With DFT-LDA, we obtain for sodium- and boron-codoped wurtzite ZnO, with 25% and 25% of cation sites occupied, respectively (stress-free, Zn24Na12B12O48 SQS supercell, one configuration, monodomain) (remark: the same calculation in r2SCAN+rVV10 missed its lab check; uncertain, as one strain is very soft) a d33 of 15.3 pm/V, a d31 of -6.2 pm/V and a d15 of -14.2 pm/V.

Calculations on a Si atom (bonded to 4 O at 1.58 to 1.68 Å; 2.8 Å from the defect's centre; 1.5 Å into the amorphous SiO2 from the SiO2/HfO2 interface nearest the channel's upper face) at an O vacancy (charge +2; 0.6 Å into the amorphous SiO2 from the SiO2/HfO2 interface nearest the channel's upper face) in a stack of HfO2/SiO2 bilayer on (110) silicon with PBEsol ΔSCF on HSE06 geometries (remark: atoms' shifts narrowly missed their lab check; one small model of the interface; includes a wider rearrangement of the stack; the frozen core made Si's shifts 12% too large in test molecules; includes this model's interface dipole) yield a Si 2p core-level binding-energy shift ΔE_B from the average peak position inside the pristine silicon of 4.20 eV, a Si 2p core-level shift in the initial-state approximation, relative to the average for atoms inside the silicon in the absence of the defect of 2.25 eV and a screening contribution to the Si 2p binding-energy shift with respect to the average inside the silicon without the defect of 1.95 eV.

With ωB97M-V/SMD//B3LYP-D4 with no outer waters, we obtain for aqueous-phase [Ce(C7H4O3)(H2O)6]+ (square antiprismatic, doublet, ligand bound by 1 carboxyl O and 1 phenolic O; ligand, in any protonation state: salicylate) a WBO for the Ce–phenolic O bond of the ligand of 0.63, a Wiberg bond order of the Ce–O(carboxyl) bond of 0.51, a lowest Ce–O(H2O) WBI of 0.25 and a max Wiberg BO for Ce–aqua bonds of 0.29.

Calculations on the reaction Si-O + H2S → Si-SH + H-O of one molecule with one Si-O bond in porous organosilicate glass (SiCOH) with a CH3:Si ratio of 2:3 (Si27C18O45H54 model) (single typical site: bond length 1.62 Å, Si under attack with 3 O and 1 C neighbors, departing O with 2 Si neighbors and a bond angle of 141°) with rev-vdW-DF2 on r2SCAN+rVV10 geometries (remark: barely checked against measurements; the glass is a bond-switching model; probably about 0.2 eV too low, to judge by coupled cluster on molecules) yield a TS energy (relative to the isolated molecule and bare glass) of 1.63 eV and an activation energy relative to the molecule's lowest-energy state next to the bond of 1.91 eV.

Calculations on HfO2 (polar orthorhombic Pca2₁) doped with Tm on 12.5% of the cation sublattice and charge-balanced by vacancies on 3.12% of O sites (zero external stress, single Hf28Tm4O62 SQS cell, lowest-lying free (unconstrained) switching path found, 32-f.u. cell) with r2SCAN meta-GGA (remark: not checked against measurements) yield a polarization switching barrier of 35.3 meV per formula unit.

With rev-vdW-DF2, we obtain for an ordered monolayer of the carboxylic acid C12H25NO2 (R-COOH → RCOO* + ½ H2, R = 11-aminoundecyl) on unmodified cobalt (0001) (packing density 3.81 molecules/nm², 1 per supercell) a count of tail torsion angles in the gauche state of 0 per cell, an average number of bonds to the surface of 2 per molecule and a bond length ⟨r(O_mol–Co_surf)⟩ of 1.97 Å.

With r2SCAN+rVV10, we obtain for the etch step (*Si)2SiCl2 + Cl(g) → (*Si)SiCl3 + *Si• (Cl• breaking the Si-Si back bond; once the site has reacted with 1 Cl2) on Si0.5Ge0.5(100)-(2×1) with one Cl per dimer atom (site Si initially bonded to Cl (2.04 Å), Cl (2.06 Å), Si (2.33 Å) and Si (2.34 Å), 1.22 nm² cell) (remark: includes the strain of a crowded layer; one random arrangement of the alloy; the path was followed in a higher electronic state; without the halogen atom's spin-orbit coupling) a change in zero-point energy from the separated reactants to the product of 0.03 eV.

With HSE06 ΔSCF on r2SCAN+rVV10 geometries, we obtain for a surface O atom (bonded to H and Zn, and to Si of the adsorbate; donating an H bond to O; 0.7 Å above the adsorbate-free surface's top heavy atom) beside intact adsorbed SiH2Cl2 on hydroxylated w-ZnO(0001) with a bridging OH coverage of 5.6 nm⁻² (θ = 0.92 nm⁻²) (remark: its lab check passed, but had no case like this; the slab has an unscreened polarization field; the slab's own field lowers the top's lines by roughly 0.2 eV against the substrate's; at best metastable, as a reacted form is lower; a bond of the surface opens) an E_B(O 1s) (adsorbate-free surface E_vac = 0, calibrated to one experimental line) of 534.83 eV and an O 1s binding energy shift relative to the substrate peak of 1.71 eV.

Calculations on Nb/GaN(10-10) (single adatom, bare surface) (no reaction with the surface) with rev-vdW-DF2 (remark: the same calculation in r2SCAN+rVV10 missed its lab check; the intact adatom is only metastable; the program warned about an electronic state) yield an energy required to remove the adatom from the surface to vacuum as a free atom of 5.47 eV.

With r2SCAN meta-GGA, we obtain for Ge on Al's site next to Ge on Al's site in α-Al2O3 (R-3c) (in its lowest form at each charge) (remark: the pair may not be bound; not checked against measurements) a relaxation volume of the defect with charge -2, electron chemical potential at the VBM of 24.8 Å^3, a V_rel (q = -2, E_F = CBM) of 8.9 Å^3, a rate of change of the formation energy with equibiaxial tensile strain in (001), charge -2, Fermi level at the top of the valence band of -973 meV/%, a strain sensitivity of the defect formation energy under [100] uniaxial tensile stress, signed minimum over orientations (q = -2, Fermi level at VBM) of -372 meV/% and an upper limit over orientations of the formation energy vs. tensile strain slope, uniaxial stress along [100], charge -2, Fermi energy at the valence band edge of -328 meV/%.

With r2SCAN molecular dynamics, we obtain for one impact of a neutral 25 eV Ar atom on α-quartz SiO2(0001) with 9.7 geminal silanol groups/nm², dosed with 2.8 HCl/nm² (incident along the surface normal, aim point 0.1 Å from the topmost Si, trajectory 1.83 Å from one H (1.2 Å above the top) and 1.46 Å from another H (0.7 Å above the top), T = 0 K) (remark: not checked against measurements; the total energy wasn't well conserved; one trajectory, not a mean) a final translational energy E_f of scattered Ar of 1.18 eV and a fraction of incident energy retained by the reflected Ar of 4.7 %.

With transition-state theory on HSE06//r2SCAN+rVV10 with r2SCAN+rVV10's prefactor, we obtain for a single In adatom on monolayer 1T-SnS2 (remark: the same calculation in r2SCAN+rVV10 missed its lab check on barriers; the program warned about an electronic state; may depend on the cell and k-mesh) an adatom hop rate per path along the easy diffusion direction at 25 °C of 2e+10 s⁻¹ and an adatom hop rate per path along the easy diffusion direction at 100 °C of 4.6e+10 s⁻¹.